formula	space group	case	method	result
Li2CaPt3	P6/mmm, no. 191	(10-11)-oriented surface	r2SCAN meta-GGA	work function 3.29 eV
CaGe(PO4)2	C2/c, no. 15	-	r2SCAN+rVV10	total magnetic moment per atom 0.00 Bohr magnetons per atom
FeAs3O9	Cc, no. 9	-	r2SCAN+U	shear modulus 34 GPa; Young's modulus (Y) 82 GPa
Mg2Cd2TeSe3	C2, no. 5	(210)-oriented surface	r2SCAN+rVV10	E_surf 0.51 J m⁻²
Mn4Co8Ga3Si	Pm-3m, no. 221	-	r2SCAN meta-GGA	average surface energy of the equilibrium crystal shape 2.202 J m⁻²; particle flatness (Wulff model) 1; elongation of the Wulff shape 1; equilibrium crystal shape (ECS) sphericity Ψ 0.97; energy of formation for a particle 5 nanometres in size -0.106 eV per atom
Cr3TiTe8	P-3m1, no. 164	-	r2SCAN+rVV10	E_exf per unit area 22.9 meV/Å^2; exfoliation energy without dispersion correction 6.9 meV/Å^2
AgC2N3	P3_121, no. 152	phosphorus interstitial defect (P_{i})	the study of a defect (r2SCAN+rVV10, against HSE06's band edges)	defect formation energy (DFE) with EF at the center of the band gap, under defect-favoring growth conditions 3.35 eV; interstitial E_f at EF = Eg/2 (elemental chemical potential) 2.11 eV
Sc3HgN	Pm-3m, no. 221	-	r2SCAN+rVV10	shear modulus 97 GPa; Young's modulus (Y) 231 GPa